Computed values

DFT (LDA) predicts that LiZnP in F-43m (+1% uniaxial strain along [001], other dimensions held) has an energy relative to the unstrained structure of 0.642 meV atom⁻¹ and a uniaxial stress σ (positive in tension) of 1.403 GPa.
PET-OMat-S (machine-learned potential) predicts that SnWO5 in Cc (-3% uniaxial strain along [010], other dimensions held) has an energy relative to the unstrained structure of 4.809 meV atom⁻¹ and a uniaxial stress σ (positive in tension) of -4.387 GPa.
MACE-MPA-0 (machine-learned potential) predicts that GaAl2N3 in Cm (-0.5% biaxial strain in the (001) plane) has an energy relative to the unstrained structure of 0.576 meV atom⁻¹ and a mean in-plane stress σ∥ (positive = tensile) of -1.696 GPa.
PET-MAD-S 1.6 (machine-learned potential) predicts that orthorhombic PbCs₂O₃ in Cmc2₁ (+1% uniaxial strain parallel to [001]) has an energy relative to the unstrained structure of 0.566 meV atom⁻¹ and a uniaxial stress σ (positive in tension) of 0.806 GPa.
MACE-MPA-0 (machine-learned potential) gives orthorhombic ZrFe₂SrO₆ in Imm2 ((001)-plane biaxial strain: +1%) an energy relative to the unstrained structure of 1.644 meV atom⁻¹ and a mean in-plane stress σ∥ (positive = tensile) of 2.168 GPa.
DFT-HSE06 predicts that rhombohedral ordered Ga₀.₅Al₁.₅O₃ in R3 (shear strain of +4.5% between the [11̄00] and [112̄0] directions) (remark: doubtful: it includes the strain energy of another functional's geometry) has an energy relative to the unstrained structure of 7.879 meV atom⁻¹.
PET-MAD-S 1.6 (machine-learned potential) predicts that hexagonal GaIn₂As₃ in P6₃mc ((0001)-plane biaxial strain: -0.5%) has an energy relative to the unstrained structure of 0.475 meV atom⁻¹ and a mean in-plane stress σ∥ (positive = tensile) of -0.603 GPa.
MACE-MPA-0 (machine-learned potential) gives trigonal Zn₃S₂Se in P3m1 ((0001)-plane biaxial strain: +1.2%) an energy relative to the unstrained structure of 2.524 meV atom⁻¹ and a mean in-plane stress σ∥ (positive = tensile) of 1.548 GPa.
r2SCAN+rVV10 predicts that WMoS2Se2 in P-6m2 (+1.5% biaxial strain in the (0001) plane) has an energy relative to the unstrained structure of 6.832 meV atom⁻¹ and a mean in-plane stress σ∥ (positive = tensile) of 3.768 GPa.
DFT-PBE predicts that orthorhombic ZnBeO₂ in Pmn2₁ ((001)-plane biaxial strain: -1%) has an energy relative to the unstrained structure of 2.069 meV atom⁻¹ and a mean in-plane stress σ∥ (positive = tensile) of -3.350 GPa.
DFT-PBE gives tetragonal Al₂Ga₃InN₆ in P4̄m2 ((001)-plane biaxial strain: +1.5%) an energy relative to the unstrained structure of 3.717 meV atom⁻¹ and a mean in-plane stress σ∥ (positive = tensile) of 3.253 GPa.
PET-MAD-S 1.6 (machine-learned potential) gives tetragonal SnZnCu₂Se₄ in I4̄2m ((100)-plane biaxial strain: +1.5%) an energy relative to the unstrained structure of 2.064 meV atom⁻¹ and a mean in-plane stress σ∥ (positive = tensile) of 0.942 GPa.
DFT-PBE gives tetragonal ordered In₀.₅Al₀.₅Bi in P4̄m2 ((001)-plane biaxial strain: +1.6%) an energy relative to the unstrained structure of 2.803 meV atom⁻¹ and a mean in-plane stress σ∥ (positive = tensile) of 0.747 GPa.
PET-MAD-S 1.6 (machine-learned potential) predicts that tetragonal TiCaO₃ in I4/mcm (uniaxial strain ∥ [100]: +2.25%, transverse dimensions constant) has an energy relative to the unstrained structure of 5.145 meV atom⁻¹ and a uniaxial stress σ (positive in tension) of 6.406 GPa.
SevenNet-l3i5 (machine-learned potential) gives Ga5BAs6 in P3m1 (-3% biaxial strain in the (10-10) plane) an energy relative to the unstrained structure of 13.45 meV atom⁻¹ and a mean in-plane stress σ∥ (positive = tensile) of -3.304 GPa.
DFT-PBE gives monoclinic ordered Si₀.₅Ge₀.₅ in Pm (-0.8% uniaxial strain parallel to [010]) an energy relative to the unstrained structure of 0.716 meV atom⁻¹ and a uniaxial stress σ (positive in tension) of -1.241 GPa.